DFT results

Within PBEsol, In3Ga2B2P7 [#160] is found to have a lowest optical phonon frequency at Γ (imaginary shown as negative) of 37.37 cm-1.
Within PBEsol, MnFe2Si [Fm-3m] (+0.75% uniaxial strain along [001]) is found to have a mean density of states in a window of roughly ±0.2 eV centred on EF of 0.985 states/eV per atom, an average Fermi velocity of 1.339 10⁵ m/s, a spin polarization near EF of 98.05 %, a largest local magnetic moment (spin contribution) of 2.409 μB, a strain energy of -0.016 meV atom⁻¹ and a uniaxial stress (tension positive) of 0.231 GPa.